Simulation summary

La2Te (I4/mmm)
functional: r2SCAN+rVV10
shear modulus: 29 GPa
Young's modulus: 74 GPa

SrIn2P2 (P63/mmc)
functional: DFT (r2SCAN)
shear modulus: 38 GPa
Young's modulus: 93 GPa

NaZn2InTe4 (I-42m)
functional: DFT (r2SCAN)
shear modulus: 12 GPa
Young's modulus: 32 GPa

K2Mo2O7 (P-1)
functional: DFT (r2SCAN)
shear modulus: 16 GPa
Young's modulus: 41 GPa

Ta$_{2}$Si (Pnma, orthorhombic)
functional: DFT (r2SCAN)
shear modulus: 123 GPa
Young's modulus: 312 GPa

Mg$_{2}$SnGeP$_{4}$ (I$\bar{4}$, tetragonal)
functional: r2SCAN+rVV10
shear modulus: 32 GPa
Young's modulus: 82 GPa

chalcopyrite-type CuPN$_{2}$
functional: r2SCAN+rVV10
shear modulus: 108 GPa
Young's modulus: 280 GPa

SrYScO$_{4}$ (Pnma, orthorhombic)
functional: r2SCAN+rVV10
shear modulus: 77 GPa
Young's modulus: 195 GPa